First-principles data

formula & system & functional & remark & result \\
\hline
orthorhombic Hf$_{0.5}$Zr$_{0.5}$O$_{2}$ thin film between (111)-oriented TiN electrodes & added N atom (bonded to 3 Ti at 2.08 to 2.27 Å and 2 Hf at 2.14 to 2.30 Å; 1.4 Å outside the electrode's outer plane that the polarization points away from) at N on O's site (1.4 Å outside the electrode's outer plane that the polarization points away from) in a stack & PBEsol ΔSCF on r2SCAN geometries & atoms' shifts narrowly missed their lab check; one small model of the interface; the stack's own moments are left out & binding energy of the nitrogen 1s core level from the Fermi energy, calibrated using one experimental line 397.12 eV; ΔBE of N 1s (reference: mean line inside the electrode, defect absent) -0.20 eV; initial-state component of the N 1s binding-energy shift, referenced to the average peak position inside the electrode in the defect-free structure -0.27 eV; total minus initial-state N 1s core-level shift, both measured from the mean line inside the electrode in the defect-free model 0.07 eV \\
gas-phase reaction WOCl4(NH2Me) → WOCl4 + MeNH2 & - & ωB97M(2)//PBE0-D3(BJ) & this method missed its lab check & bond dissociation energy at 298 K (as an enthalpy) 111.2 kJ mol⁻¹ \\
monoclinic (P21/c) HfO2 with Sc on 6.25% of the cation sites and compensating vacancies on 1.56% of the O sites & clamped to the polar phase's (001) plane at -3% biaxial strain, in its own lowest orientation, one quasi-random Hf30Sc2O63 cell & r2SCAN+rVV10 & not checked against measurements & ⟨ε^S⟩, static relative permittivity 16.1; static κ normal to the film at fixed strain, long axis out-of-plane, 2-fold axis in-plane 14.4; average high-frequency dielectric constant ε$_{∞}$ 4.60; smallest principal component of the clamped static dielectric tensor 13.9; intermediate principal value of the clamped static dielectric tensor 16.8; largest principal static dielectric constant at fixed strain 17.7 \\
lone Ru adatom on the Ge-alloyed Cu(111) surface, with Ge in 25% of top-layer sites & - & transition-state theory on RPBE with r2SCAN+rVV10's prefactor & not checked against measurements; functionals disagree on its spin; the added element's arrangement is assumed; the prefactor is assumed, and may be tenfold off & Γ$_{ex}$ per path for adatom exchange with a surface atom at 25 °C 4.6e+08 s⁻¹; Γ$_{ex}$ per path for adatom exchange with a surface atom at 100 °C 2.6e+09 s⁻¹; Γ$_{ex}$ per path for adatom exchange with a surface atom at 250 °C 1.9e+10 s⁻¹; Γ$_{ex}$ per path for adatom exchange with a surface atom at 400 °C 5.9e+10 s⁻¹ \\
Si$_{0.5}$Ge$_{0.5}$(100)-(2×1):H (one H per dimer atom) & etch step (*Ge)(*Si)SiF2 + HF(g) → (*Ge)SiF3 + *SiH (HF breaking the Si-Si back bond; once the site has reacted with 1 HF), at the Si that starts bonded to F at 1.60, F at 1.61, Si at 2.35 and Ge at 2.39 Å, whose 2.35 Å bond breaks, 1.22 nm² cell & r2SCAN+rVV10 & one random arrangement of the alloy & outward dipole moment of the cell at the TS relative to the unreacted surface -0.08 e Å; Hirshfeld partial charge on the reacting fluorine in the transition state -0.10 e; Hirshfeld partial charge on the reacting hydrogen in the transition state 0.06 e; change in surface-normal dipole per cell with products adsorbed vs. the pre-reaction surface (outward positive) -0.07 e Å \\
a 3-atom Ti cluster on Mo(110) & lowest form found, unreacted with the surface & RPBE & the same calculation in r2SCAN+rVV10 missed its lab check & E$_{b}$ = [n E$_{adatom}$/slab − E$_{cluster}$/slab − (n − 1) E$_{slab}$]/n 0.25 eV; single-atom removal energy, referenced to an isolated adatom on the surface 0.47 eV; energy per atom relative to the bulk metal -0.11 eV; energy released per atom on forming the adsorbed cluster from free gas-phase atoms (positive if exothermic) 4.93 eV \\
wurtzite AlN(0001) film sandwiched between Ta-terminated TaC(111) electrodes under short-circuit conditions & 8 cation layers, mismatch taken up by straining the rock-salt TaC, abrupt interfaces, no domain walls & LDA on r2SCAN+rVV10 geometries & not checked against measurements & out-of-plane internal field E$_{int}$ in the film (positive if parallel to the polarization) -4.5 MV/cm \\
wurtzite AlN with Zn replacing Al at the 180° domain wall on (11$\bar{2}$0) & armchair-type IDB, defect with net charge -1e, defect coverage of one per 107 Å², planar wall displacement & r2SCAN+rVV10 & not checked against measurements; uncorrected for its images' field, which can attract the wall & barrier to the wall stepping through the defect in the more favourable direction 1.957 eV; activation energy for the domain wall to step through the defect (harder direction) 1.957 eV; overall activation energy for the domain wall to cross the defect, easier direction 2.110 eV; overall energy barrier for the domain wall to pass the defect, harder direction 2.110 eV \\
gaseous Mo(NH2)4 & name: tetraamidomolybdenum & ωB97M-V//ωB97X-D3(BJ) & - & lowest-energy spin multiplicity 1 \\
isolated system of one neutral chromium atom and one neutral yttrium atom & lowest state found, referenced to the free atoms & scalar-relativistic LDA & not checked against measurements & pair potential V(r) at r = 1.2 Å 38.37 eV; pair potential V(r) at r = 1.3 Å 22.26 eV; pair potential V(r) at r = 1.4 Å 12.22 eV; pair potential V(r) at r = 1.5 Å 6.118 eV; pair potential V(r) at r = 1.6 Å 2.302 eV; pair potential V(r) at r = 1.8 Å -1.136 eV \\
amorphous Al2O3 with 7.2 OH per nm² & reaction O-H* + PCl3 → O-PCl2* + HCl, 1.11 nm² cell, gas at 10 Pa & transition-state theory on rev-vdW-DF2//r2SCAN+rVV10 & this method missed its lab check on sticking probabilities; a lower path may exist; one patch of a glass that a learned potential made; other bonds change too; the slab has a lower form & log10 of the reverse rate constant in s⁻¹ at 250 °C -4.6; log10 of the reactive sticking coefficient at 250 °C -7.3 \\
Cl on O's site in amorphous In-Zn oxide (In:Zn = 1:1) & at an O site originally bonded to Zn at 1.95 Å, In at 2.05 Å, In at 2.11 Å & DD-PBE0 & a learned potential made the glass; not checked against measurements; one site in one model; includes a lasting rearrangement of the glass & reaction energy E$_{r}$ for occupying the vacant O site from ½Cl$_{2}$ (charge state going from 0 to +1, electron chemical potential at the CBM, negative if downhill) -1.51 eV; reaction energy E$_{r}$ for occupying the vacant O site from ½Cl$_{2}$ (charge state going from +2 to +1, electron chemical potential at the CBM, negative if downhill) -2.05 eV \\